Calculated properties

crystal  space group  case  functional  remark  electron effective mass m* [m0]
MgHCl  P6_3/mmc  -  r2SCAN  -  0.43
C22H2F10O2Se3  P-1  -  HSE06+D3(BJ)  doubtful: the cell isn't fully relaxed  5.91
Sr2NiPtO6  P-3m1  on the lattice of Ba2NiPtO6  HSE06  -  1.40
C4H8N2O2Se  P-1  -1% biaxial strain in the (010) plane  r²SCAN+D3(BJ)-ATM  doubtful: the cell may not be fully relaxed  4.03
SnZrSSe3  P2_1/m  -  r²SCAN+D3(BJ)  -  0.80
Zr2N2O  I4/mmm  +1% biaxial strain in the (100) plane  PBEsol  doubtful  0.33
RbInI4O12  C2  +1% biaxial strain in the (001) plane  r2SCAN  -  1.59
MgIn2Se2Te2  C2  -1.2% biaxial strain in the (001) plane  LDA  -  0.13
Ge6SSe3Te2  P3m1  +2% biaxial strain in the (0001) plane  HSE06  -  0.26
In2AlGa2P4As  Cm  +2.4% uniaxial strain along [100]  r2SCAN  -  0.11
CS2  Cmce  at 2 GPa  rVV10  doubtful  0.65
C6Cl4O2  P21/c  -1.5% biaxial strain in the (001) plane  r²SCAN+rVV10  doubtful  3.35
C9H8BrNO2  P-1  at 8 GPa  r²SCAN+D4  doubtful  2.90
TiPtSn2S8  P2/m  -  rev-vdW-DF2  doubtful: the gap is so narrow that the bands may be inverted  1.00
scandium dioxide  C2/m  -  HSE12  -  1.45
InBN2  P3m1  -  HSE06  -  0.24
Ga2Al2PAs3  P3m1  +2% uniaxial strain along [0001]  PBEsol  doubtful  0.08
K2TeO2F4  I4/m  on the lattice of Rb2TeO2F4  HLE16  -  2.41
C20H8S2  P21/c  at 1.5 GPa  HSE06+D3(BJ)  doubtful  5.42
Li2MnSiSe4  I-42m  -  r2SCAN  -  1.48
InSbS2  R3m  -  rVV10  doubtful  0.35
CsSrBi  P4/nmm  -  PBEsol+D3(BJ)  -  0.16
Cs2KHTe2O8  C2/m  -  PBEsol  -  0.59
CdHg2ZnTe4  P-4m2  -  MGGAC  -  0.10
2H-WSe2  P63/mmc  +1.12% shear strain between [1-100] and [11-20]  r²SCAN+rVV10  doubtful  0.50
pyrite-type MgSe2  -  -  LDA  -  0.58
InSb3STe5  Cm  -  r2SCAN  -  0.20
Zr4Rh4SbAs3  P-43m  -2.25% uniaxial strain along [001], other dimensions held  OFR2  doubtful  0.36
CdZn3SiO6  R3m  -  PBEsol  doubtful: the gap is so narrow that the bands may be inverted  0.12
chlorogermane  Cmc2_1  -2% biaxial strain in the (001) plane  HSE06+D3  -  0.56
Se2S  P1  -2.4% biaxial strain in the (001) plane  r²SCAN+D3(BJ)  -  0.35
Zn3In2Se6  R3  -  TASK  -  0.21